Calculated properties

YO in No. 166, neutral oxygen vacancy by r2SCAN with the RPA's correction -> O vacancy formation energy with RPA correction 6.76 eV
cubic SnBaO3 in No. 221, neutral oxygen vacancy by r2SCAN with the RPA's correction -> O vacancy formation energy with RPA correction 4.73 eV
LiSc2GaO in P4/mmm, neutral O vacancy by r2SCAN with the RPA's correction -> O vacancy formation energy with RPA correction 6.93 eV
ScAlB2O6 in No. 148, neutral oxygen vacancy by r2SCAN with the RPA's correction -> O vacancy formation energy with RPA correction 7.09 eV
ZnGeO3 ilmenite, neutral oxygen vacancy by r2SCAN with the RPA's correction -> O vacancy formation energy with RPA correction 5.04 eV
Ti4PbCa3O12 in No. 6, neutral oxygen vacancy by r2SCAN with the RPA's correction -> O vacancy formation energy with RPA correction 5.41 eV
ilmenite-type SnMgO3 in No. 148, neutral oxygen vacancy by r2SCAN with the RPA's correction -> O vacancy formation energy with RPA correction 4.87 eV
Zr3Ca2O8 in No. 12, neutral oxygen vacancy by r2SCAN with the RPA's correction -> O vacancy formation energy with RPA correction 7.09 eV
calcite-type GaBO3 in R-3c, neutral O vacancy by r2SCAN with the RPA's correction -> O vacancy formation energy with RPA correction 6.48 eV
RuCu3O6 in No. 148, neutral oxygen vacancy by r2SCAN with the RPA's correction -> O vacancy formation energy with RPA correction 1.33 eV
wurtzite BeO in No. 186, neutral oxygen vacancy by r2SCAN with the RPA's correction -> O vacancy formation energy with RPA correction 8.06 eV
monoclinic W2ErKO8, neutral oxygen vacancy by r2SCAN with the RPA's correction -> O vacancy formation energy with RPA correction 5.54 eV
Pd3LaO4 in No. 223, neutral oxygen vacancy by r2SCAN with the RPA's correction -> O vacancy formation energy with RPA correction 2.66 eV
rutile GeO2 in P42/mnm, neutral O vacancy by r2SCAN with the RPA's correction -> O vacancy formation energy with RPA correction 5.26 eV
rutile-type IrO2, neutral oxygen vacancy by the RPA on a vacancy (on r2SCAN's orbitals, as a correction to PBEsol) -> O vacancy formation energy with RPA correction 3.45 eV
Ruddlesden-Popper ZrBa2O4 in No. 139, neutral oxygen vacancy by r2SCAN with the RPA's correction -> O vacancy formation energy with RPA correction 6.81 eV
cubic ZrBaO3 in No. 221, neutral oxygen vacancy by r2SCAN with the RPA's correction -> O vacancy formation energy with RPA correction 7.16 eV
trigonal NbLiO3, neutral oxygen vacancy by r2SCAN with the RPA's correction -> O vacancy formation energy with RPA correction 6.33 eV
SnZr3O8 in No. 215, neutral oxygen vacancy by r2SCAN with the RPA's correction -> O vacancy formation energy with RPA correction 4.09 eV
Ti2CO in I41/amd, neutral O vacancy by r2SCAN with the RPA's correction -> O vacancy formation energy with RPA correction 5.08 eV
AlAsO4 in P3121, neutral O vacancy by r2SCAN+rVV10 with the RPA's correction -> O vacancy formation energy with RPA correction 3.58 eV